Simulation summary

* HfTa5C5 (No. 12), neutral B at an interstitial site, 33-atom host supercell, chemical potentials taken from the elemental phases: r2SCAN+SOC (remark: doubtful: it includes the strain energy of another functional's geometry) defect formation enthalpy ΔH_f -1.19 eV
* Sn4GeS5Se5 (No. 8): HSE06+D3 average interlayer spacing 6.199 Å
* Mn3Al2Si3 (No. 2), Sb on the Si site (next to 1 Al and 6 Mn), on 1 of 12 sublattice sites: r2SCAN+rVV10 (remark: doubtful: the cells may be in different spin or electronic states, so their differences needn't come from the stated change) D(E) averaged from about 0.4 eV below to about 0.4 eV above E_F 0.371 states/eV per atom, spin polarization near the Fermi level -60.60 %, largest on-site spin moment 2.191 Bohr magnetons
* Hf2Ta2C3 (P-1), neutral Hf interstitial, 35-atom cell, from the pure elements: rev-vdW-DF2 (remark: doubtful: it includes the strain energy of another functional's geometry) defect formation enthalpy ΔH_f 7.60 eV
* Mg2Pd4In3 (No. 164): r²SCAN heat of formation -0.59 eV per atom
* Gd2ZnO4 (No. 12), Al on the Zn site, on 1 of 4 sublattice sites: r²SCAN calculated maximum gap around the Fermi energy 1.588 eV, calculated HOMO-LUMO energy gap ΔE_HL 0.592 eV
* NbAs2 (No. 12), Ni on the As site (8-fold site), on 1 of 24 sublattice sites: r2SCAN+rVV10 ΔE_sub 2.51 eV
* (11-20) BaCaZn2Ge2 surface (No. 164), 8.7 Å slab: PBEsol D(E) averaged from about 0.2 eV below to about 0.2 eV above E_F 0.172 states/eV per atom
* In4AlP3Sb2 (No. 119): HSE06 lattice constant a 4.304 Å, cell parameter along the c axis 30.34 Å, volumetric mass density 4.862 g/cm3, average nearest-neighbour interatomic distance 2.601 Å, min. internuclear distance 2.580 Å
* La6ZnBi2 (P-62m), (10-10) surface, 22.4 Å film: LDA work function φ 2.98 eV
* Au3Sn3BiSb2 (No. 1): SCAN calculated energy band gap 0.00 eV
* GdYPd6In (No. 156): PBEsol Gd2Pd6In–Y2Pd6In mixing energy (P-3m1 endmembers as reference) -0.140 meV/atom, ν_H 0.412, longitudinal sound speed in the polycrystalline material 3.926 km s⁻¹, transverse acoustic velocity v_T in polycrystalline form 1.518 km s⁻¹, θ_D^el 194.1 K
* Ta7NbN6 (No. 12): PET-OMat-S (machine-learned potential) atomic volume 12.0 Å3/atom
* BaLa5Sb6 (No. 12), K on the La site (site 3 of 3), on 1 of 15 sublattice sites: HSE06 D(E) averaged from about 0.4 eV below to about 0.4 eV above E_F 0.507 states/eV per atom
* Be3Cd2Zn2Se7 (No. 8): r²SCAN lattice constant a 6.805 Å, cell parameter along the b axis 3.929 Å, cell parameter along the c axis 23.06 Å
* LaCoN3 (P-1), (100) surface, 8.1 Å film: LDA+U (remark: doubtful: it includes the strain energy of another functional's geometry) surface energy σ 0.76 J/m2
* Pt2Ag3, (110) slab, ~9 Å thick ({210} of the parent cubic lattice), outermost Ag replaced by Cu: r²SCAN D(E) averaged from about 0.2 eV below to about 0.2 eV above E_F 0.551 states/eV per atom
* ZrN (I4/mmm), neutral B interstitial, under +1.6% of biaxial strain in the (001) plane, 32-atom cell: r²SCAN D(E) averaged from about 0.4 eV below to about 0.4 eV above E_F 0.283 states/eV per atom
* NbS2, free-standing 2D crystal: GAM D(E) averaged from about 0.4 eV below to about 0.4 eV above E_F 0.539 states/eV per atom
* FeTa2O6 (No. 12): SOGGA net magnetic moment μ 0.44 μB/atom
* AgIn5S4Se4 (P-42m), P substituting for Se, 1 in 8: PBEsol calculated HOMO-LUMO energy gap ΔE_HL 0.000 eV
* RuNi6Zn (No. 123), neutral Ni vacancy (next to 8 Ni, 2 Ru and 2 Zn), 32-atom host supercell, chemical potentials taken from the elemental phases: PET-OMat-S (machine-learned potential) defect formation enthalpy ΔH_f 1.55 eV
* alpha-B (R-3m), (10-11) surface, 4.0 Å film: SOGGA surface energy σ 2.57 J/m2
* Cd5Zn5S8Te2 (No. 1), In on the Cd site (site 5 of 5), on 1 of 10 sublattice sites: LDA (remark: doubtful: it includes the strain energy of another functional's geometry) ΔE_sub 0.84 eV
* thortveitite-type Sc2Ge2O7 (No. 12), Li on the Ge site, 12.5% Li substitution: PBEsol (remark: doubtful: the cell isn't fully relaxed) net spin magnetisation per cell 3 Bohr magnetons, largest on-site spin moment 0.561 Bohr magnetons
* TaW5Mo2 (No. 55), neutral W on the Ta site, 32-atom host supercell, chemical potentials taken from the elemental phases: PET-OMAD-S (machine-learned potential) defect formation enthalpy ΔH_f 0.35 eV
* Ba2SrPd4Sn3 (P-4m2), neutral Pd-on-Sn antisite (4-fold site), 30-atom cell: HISS D(E) averaged from about 0.4 eV below to about 0.4 eV above E_F 0.425 states/eV per atom
* (001) NaFeGe2O6 surface (No. 15), 5.3 Å slab: WC (remark: not the ground state) net magnetic moment μ 0.50 μB/atom
* (110) Mn4FePtNi4 surface (No. 83), 14.1 Å slab: PBEsol (remark: doubtful: the cells may differ in a second way, such as a distortion that only some of them made, so their differences needn't come from the stated change) surface energy σ 2.19 J/m2
* CsTlZn2Sb2 (P-3m1), neutral Zn vacancy, 24-atom cell, from the pure elements: MACE-MPA-0 (machine-learned potential) defect formation enthalpy ΔH_f 0.82 eV
* SnSi2 (No. 6), neutral Sn vacancy (site 1 of 4), Sn-rich limit, 24-atom supercell: HSE06 (remark: doubtful: it includes the strain energy of another functional's geometry) defect formation enthalpy ΔH_f 2.47 eV
* InAsS4 (No. 82), Ru on the As site, on 1 of 5 sublattice sites: PET-OMat-S+D3(BJ) (machine-learned potential) ΔE_sub 0.62 eV